Simulation summary

Crystal  Case  Theory  Remark  Result
the aqueous oxidation of the Si-Si bond of SiH2(SiH3)-SiH3 (a cluster model of silicon) by H2O2  3 further explicit waters, etchant at 1 mol/L, multistep oxidation  r2SCAN-D4/SMD//B3LYP-D4  this method missed its lab check  Gibbs energy barrier at 25 °C (largest rise from the reactants or any minimum reached first) 95.1 kJ/mol; log10 of the Eyring rate per bond in s⁻¹ (25 °C, 1 mol/L of etchant) -3.9
the aqueous cleavage of the Ge-O bond of GeF3-OSiH3 (a cluster model of SiGe's oxide) by H2O2 (keeping its O-O bond)  3 further explicit waters, etchant at 1 mol/L, associative path  ωB97M-V/C-PCM//B3LYP-D4  this method missed its lab check  Gibbs energy barrier at 25 °C (largest rise from the reactants or any minimum reached first, even off the path) 49.3 kJ/mol; log10 of the Eyring rate per bond in s⁻¹ (25 °C, 1 mol/L of etchant) 4.2
hydrolytic cleavage of the silicon–oxygen bond of the SiO2 model compound SiF3-OSiH3 facilitated by aqueous HF  3 extra explicit H2O, [etchant] = 1 M, associative pathway  ωB97M-V/SMD//B3LYP-D4  this method missed its lab check  Gibbs energy barrier at 25 °C (largest rise from the reactants or any minimum reached first, even off the path) 51.2 kJ/mol; log10 of the Eyring rate per bond in s⁻¹ (25 °C, 1 mol/L of etchant) 3.8; log10 of the second-order Eyring rate constant per bond in L mol⁻¹ s⁻¹ (25 °C, dilute limit) 5.2
Si–O cleavage reaction of SiH3-OH with HF2⁻ (solvent: water)  associative alternative to the lowest reaction path identified, at 1 M etchant with 3 more explicit waters  ωB97M-V/C-PCM//B3LYP-D4  this method missed its lab check; rough, as a constrained structure stands in for a saddle  Gibbs energy barrier at 25 °C (largest rise from the reactants or any minimum reached first) 74.0 kJ/mol
wet-chemical oxidation by aqueous HO2⁻ of the Ge-H bond in GeH(GeH3)2-H (cluster model for germanium)  no further explicit waters, etchant at 1 mol/L, one-step oxidation  LC-ωPBE-D3(BJ)/SMD//B3LYP-D4  this method missed its lab check; B3LYP-D4 and ωB97M-V disagree, so the saddle may be misplaced; with so few waters the separated reactants lie too high, so the etchant seems too reactive; ωB97M-V's barriers for Ge and SiGe are far above those from measured etch rates  Gibbs energy barrier at 25 °C (largest rise from the reactants or any minimum reached first) 135.2 kJ/mol; log10 of the Eyring rate per bond in s⁻¹ (25 °C, 1 mol/L of etchant) -10.9
splitting of Ge(OH)3-OSiH3 (model cluster for the oxide of SiGe) at its Ge–O bond by HF together with H3O⁺ in aqueous medium  3 extra explicit H2O, [preassociated etchant] = 1 M, associative mechanism  r2SCAN-D4/SMD//B3LYP-D4  this method missed its lab check  Gibbs energy barrier at 25 °C (largest rise from the reactants or any minimum reached first) 33.7 kJ/mol; log10 of the Eyring rate per bond in s⁻¹ (25 °C, 1 mol/L of preassociated etchant) 6.9
reaction of the SiO2 model cluster SiF3-OSi(OH)3 with two molecules of HF in water that breaks the Si–O bond  3 additional explicit water molecules, 1 M preassociated etchant, alternative associative pathway, not the lowest path found  PBE0-D3(BJ)/SMD//B3LYP-D4  this method missed its lab check  Gibbs energy barrier at 25 °C (largest rise from the reactants or any minimum reached first) 36.4 kJ/mol
the aqueous oxidation of the Ge-Si bond of GeH2(SiH3)-SiH3 (a cluster model of SiGe) by HOCl  3 further explicit waters, etchant at 1 mol/L, one-step oxidation  ωB97M-V/SMD//B3LYP-D4  this method missed its lab check; ωB97M-V's barriers for Ge and SiGe are far above those from measured etch rates  Gibbs energy barrier at 25 °C (largest rise from the reactants or any minimum reached first) 103.0 kJ/mol; log10 of the Eyring rate per bond in s⁻¹ (25 °C, 1 mol/L of etchant) -5.3; log10 of the second-order Eyring rate constant per bond in L mol⁻¹ s⁻¹ (25 °C, dilute limit) -5.3
breaking of the Al-N bond in [Al(OH)3-NH2]⁻ (a model cluster for AlN under alkaline conditions) by HF in aqueous solution  plus 3 explicit H2O, etchant conc. 1 M, route beginning with attachment of the incoming group to the metal  ωB97M-V/C-PCM//B3LYP-D4  this method missed its lab check; the metal has fewer neighbors than in many solids, so may react far more easily than its film; the metal may hold too few waters; ωB97M-V's barriers on metals are below measured ones  Gibbs energy barrier at 25 °C (largest rise from the reactants or any minimum reached first) 8.1 kJ/mol; log10 of the Eyring rate per bond in s⁻¹ (25 °C, 1 mol/L of etchant) 11.4
cleavage of the Si–Ge bond by aqueous F⁻ in the SiH(GeH3)2-GeH3 cluster model of SiGe  associative alternative to the lowest reaction path identified, at 1 M etchant with 3 more explicit waters  ωB97M-V/C-PCM//B3LYP-D4  this method missed its lab check; rough, as a constrained structure stands in for a saddle; ωB97M-V's barriers for Ge and SiGe are far above those from measured etch rates  Gibbs energy barrier at 25 °C (largest rise from the reactants or any minimum reached first) 86.0 kJ/mol
aqueous cleavage of the Hf-O bond of Hf(OH)3-OY(OH)2(H2O) (a cluster model of doped or mixed HfO2) by F⁻  plus 3 explicit H2O, etchant conc. 1 M, route beginning with attachment of the incoming group to the metal  PBE0-D3(BJ)/SMD//B3LYP-D4  this method missed its lab check; the metal has fewer neighbors than in many solids, so may react far more easily than its film; the metal may hold too few waters; ωB97M-V's barriers on metals are below measured ones; forms with a further bridge, which can be much lower, were left out  Gibbs energy barrier at 25 °C (largest rise from the reactants or any minimum reached first) 50.5 kJ/mol; log10 of the Eyring rate per bond in s⁻¹ (25 °C, 1 mol/L of etchant) 3.9
the aqueous cleavage of the Si-H bond of Si(NH2)3-H (a cluster model of hydrogen-rich nitride or polysilazane) by water  3 further explicit waters, in pure water, associative path  ωB97M-V/C-PCM//B3LYP-D4  this method missed its lab check; probably overstates the barrier, as another protonated group would leave first  Gibbs energy barrier at 25 °C (largest rise from the reactants or any minimum reached first, even off the path) 83.9 kJ/mol; log10 of the Eyring rate per bond in s⁻¹ (25 °C, in pure water) -1.9
aqueous cleavage of the Si-N bond of Si(NH2)3-N(SiH3)2 (a cluster model of silicon nitride) by water (helped by NH4⁺)  3 extra explicit H2O, [etchant] = 1 M, associative pathway  r2SCAN-D4/SMD//B3LYP-D4  this method missed its lab check; probably overstates the barrier, as another protonated group would leave first; another path, with a much lower barrier, may be taken instead; ωB97M-V's Si-N barriers are far below those from measured etch rates  Gibbs energy barrier at 25 °C (largest rise from the reactants or any minimum reached first) 72.5 kJ/mol; log10 of the Eyring rate per bond in s⁻¹ (25 °C, 1 mol/L of etchant) 0.1
aqueous cleavage of the Ge-O bond of Ge(OH)3-OSi(OH)3 (a cluster model of SiGe's oxide) by H2O2 (keeping its O-O bond)  3 extra explicit H2O, [etchant] = 1 M, associative pathway  PBE0-D3(BJ)/SMD//B3LYP-D4  this method missed its lab check  Gibbs energy barrier at 25 °C (largest rise from the reactants or any minimum reached first) 53.6 kJ/mol; log10 of the Eyring rate per bond in s⁻¹ (25 °C, 1 mol/L of etchant) 3.4
aqueous cleavage of the Al-O bond of [AlF2(H2O)3-OH2]⁺ by water  microsolvated by 3 additional waters, water exchange in pure water  r2SCAN-D4/SMD//B3LYP-D4  this method missed its lab check; ωB97M-V's barriers on metals are below measured ones  Gibbs energy barrier at 25 °C (largest rise from the reactants or any minimum reached first) 33.7 kJ/mol; log10 of the Eyring rate per bond in s⁻¹ (25 °C, in pure water) 6.9
Si–O bond cleavage in Si(OH)F2-OSiH3 (SiO2 cluster model) by OH⁻ and N(CH3)4⁺ in aqueous solution  3 additional explicit water molecules, 1 M preassociated etchant, alternative associative pathway, not the lowest path found  ωB97M-V/SMD//B3LYP-D4  this method missed its lab check  Gibbs energy barrier at 25 °C (largest rise from the reactants or any minimum reached first) 59.1 kJ/mol
In–O bond cleavage in In(OH)2(H2O)-OIn(OH)2(H2O) (a cluster model of In2O3) by HBr in aqueous solution  via initial addition of the incoming ligand to the metal, 1 M etchant as a preformed complex, 3 added explicit waters  ωB97M-V/SMD//B3LYP-D4  this method missed its lab check; a structure keeps a stray imaginary mode; the metal has fewer neighbors than in many solids, so may react far more easily than its film; the metal may hold too few waters; ωB97M-V's barriers on metals are below measured ones; forms with a further bridge, which can be much lower, were left out  Gibbs energy barrier at 25 °C (largest rise from the reactants or any minimum reached first) 34.8 kJ/mol; log10 of the Eyring rate per bond in s⁻¹ (25 °C, 1 mol/L of preassociated etchant) 6.7
cleavage of the Ti–O bond by aqueous F⁻ in the Ti(OH)3-OTi(OH)3 cluster model of TiO2  plus 3 explicit H2O, etchant conc. 1 M, route beginning with attachment of the incoming group to the metal  LC-ωPBE-D3(BJ)/SMD//B3LYP-D4  this method missed its lab check; the metal has fewer neighbors than in many solids, so may react far more easily than its film; the metal may hold too few waters; ωB97M-V's barriers on metals are below measured ones; forms with a further bridge, which can be much lower, were left out  Gibbs energy barrier at 25 °C (largest rise from the reactants or any minimum reached first) 41.7 kJ/mol; log10 of the Eyring rate per bond in s⁻¹ (25 °C, 1 mol/L of etchant) 5.5
the aqueous cleavage of the Si-N bond of Si(OH)F2-NHSiH3 (a cluster model of silicon nitride) by F⁻  3 further explicit waters, etchant at 1 mol/L, associative path  r2SCAN-D4/SMD//B3LYP-D4  this method missed its lab check; ωB97M-V's Si-N barriers are far below those from measured etch rates  Gibbs energy barrier at 25 °C (largest rise from the reactants or any minimum reached first, even off the path) 54.7 kJ/mol; log10 of the Eyring rate per bond in s⁻¹ (25 °C, 1 mol/L of etchant) 3.2
oxidation of the Si–Si bond in the silicon cluster model SiH(SiH3)(OH)–SiH3 by aqueous peracetic acid  1 M etchant, +3 explicit H2O, multi-step oxidation  ωB97M-V/C-PCM//B3LYP-D4  this method missed its lab check  Gibbs energy barrier at 25 °C (largest rise from the reactants or any minimum reached first) 91.1 kJ/mol; log10 of the Eyring rate per bond in s⁻¹ (25 °C, 1 mol/L of etchant) -3.2
aqueous cleavage of the Ga-O bond of Ga(OH)2(H2O)-OSi(OH)3 (a cluster model of a silicate of Ga) by acid hydrolysis with H3O⁺  3 extra explicit H2O, [etchant] = 1 M, hydrolysis pathway  r2SCAN-D4/SMD//B3LYP-D4  this method missed its lab check; the metal has fewer neighbors than in many solids, so may react far more easily than its film; the metal may hold too few waters; ωB97M-V's barriers on metals are below measured ones; forms with a further bridge, which can be much lower, were left out  Gibbs energy barrier at 25 °C (largest rise from the reactants or any minimum reached first) 27.9 kJ/mol; log10 of the Eyring rate per bond in s⁻¹ (25 °C, 1 mol/L of etchant) 7.9
the aqueous cleavage of the Si-N bond of Si(NH2)2(OH)-NHSiH3 (a cluster model of silicon nitride) by H3PO4 with H3O⁺  3 further explicit waters, etchant at 1 mol/L, its parts already together, associative path  PBE0-D3(BJ)/SMD//B3LYP-D4  this method missed its lab check; probably overstates the barrier, as another protonated group would leave first; ωB97M-V's Si-N barriers are far below those from measured etch rates  Gibbs energy barrier at 25 °C (largest rise from the reactants or any minimum reached first) 50.1 kJ/mol; log10 of the Eyring rate per bond in s⁻¹ (25 °C, 1 mol/L of preassociated etchant) 4.0
cleavage of the Ga–N bond by aqueous HF2⁻ in the Ga(OH)2(H2O)-NHGa(OH)2(H2O) cluster model of GaN  alternative path (not the lowest found) with the incoming ligand adding to the metal first, 3 extra explicit waters, 1 M etchant  ωB97M-V/SMD//B3LYP-D4  this method missed its lab check; the metal has fewer neighbors than in many solids, so may react far more easily than its film; the metal may hold too few waters; ωB97M-V's barriers on metals are below measured ones; forms with a further bridge, which can be much lower, were left out  Gibbs energy barrier at 25 °C (largest rise from the reactants or any minimum reached first) 68.2 kJ/mol
hydrolytic cleavage of the silicon–oxygen bond of the SiO2 model compound Si(OH)F2-OSi(OH)3 facilitated by aqueous H3PO4  associative alternative to the lowest reaction path identified, at 1 M etchant with 3 more explicit waters  LC-ωPBE-D3(BJ)/SMD//B3LYP-D4  this method missed its lab check  Gibbs energy barrier at 25 °C (largest rise from the reactants or any minimum reached first) 61.6 kJ/mol